Computed values

Compound & Symmetry & Functional & Remark & Result & experiment \\
\hline
cubic EuTiO3 & - & PBE & - & density 6.80 g/cm³; energy above competing phases 23 meV/atom; cohesive energy 6.45 eV/atom; states at Fermi level 0.54 per eV per atom & density 6.952 g/cm³ (perovskite type, X-ray cell volume) \\
K2TcOF4 & P4/mmm & r2SCAN & - & net magnetic moment 0.00 μB per atom & - \\
MnSbO4 & P-1 & r2SCAN+rVV10 & - & computed band gap 0.90 eV & - \\
FeTiO3 & P42/nmc & r2SCAN+U & - & formation energy -2.51 eV per atom & FeTiO3 (ilmenite, R-3): formation enthalpy -288.5 kcal/mol \\
HfSnO4 & P2/c & HSE06 & - & computed least direct gap 5.32 eV; density 8.29 g/cm³; energy above competing phases 28 meV/atom & - \\
Mn3Ru & P4/mmm & r2SCAN & - & shear modulus 77 GPa; Young's modulus 194 GPa & - \\
CoScO2F & Pnma & the learned potential PET-OMATPES, at its own relaxed structure and not DFT's & - & volume in a learned potential, at its own relaxed structure 11.14 Å³ per atom; formation energy in a learned potential, at its own relaxed structures -2.751 eV per atom; energy above rivals in a learned potential, at its own relaxed structures 151 meV per atom & - \\
Li7GaSi2 & R3m & r2SCAN & - & net magnetic moment 0.00 μB per atom & - \\
RbAuBr4 & P21/c & r2SCAN & - & computed band gap 1.73 eV & - \\
SrCoPd4 & Cmmm & r2SCAN & the magnetic order is undecided & largest atomic moment 2.31 μB; magnetisation 0.31 T; size of the spin polarisation at Fermi level 55 %; lead of parallel spins over the best other order 2 meV per magnetic atom & - \\
KBe2(BO3)F2 & P321 & r2SCAN & - & density 2.33 g/cm³; cohesive energy 5.79 eV/atom & KBe2(BO3)F2 (R32): density 2.41 g/cm³ (single crystal) \\
Fe3Ni & P4/mmm & r2SCAN & - & largest atomic moment 3.02 μB; magnetisation 2.33 T; size of the spin polarisation at Fermi level 51 %; lead of parallel spins over the best other order 150 meV per magnetic atom & - \\
NaNbB4 & Immm & PBE & - & bulk modulus 168 GPa & - \\
TlBiCdSe3 & R3m & r2SCAN+rVV10 & - & shear modulus 14 GPa; Young's modulus 37 GPa & - \\
GaCrO2 & R-3m & r2SCAN+U & - & density 5.68 g/cm³; energy above competing phases 98 meV/atom; states at Fermi level 0.04 per eV per atom & - \\
Tl2Hg3O4 & C2/c & r2SCAN+rVV10 & - & volume 18.9 Å³ per atom & - \\